DFT results

Pd20Te7 [R-3], Bi substituting for Pd (site 3 of 4), 1 in 20 by DFT (PBEsol) => electronic density of states near the Fermi level (within about 0.4 eV) 0.470 states/eV per atom
Fe4Pt3Ni7 [P4/mmm] by r2SCAN meta-GGA => electronic density of states near the Fermi level (within about 0.4 eV) 0.861 states/eV per atom, spin polarization ratio near the Fermi energy -58.71 %, maximum atom-resolved spin moment 2.976 μB
TaNb5Mo6 [Immm, #71] by rev-vdW-DF2 => electronic density of states near the Fermi level (within about 0.4 eV) 0.690 states/eV per atom
CuGe3As4 [Pmn21, #31], P dopant on an As site (P(As)) (site 1 of 3), substituted fraction x = 1/16 by DFT (PBEsol) => electronic density of states near the Fermi level (within about 0.4 eV) 0.282 states/eV per atom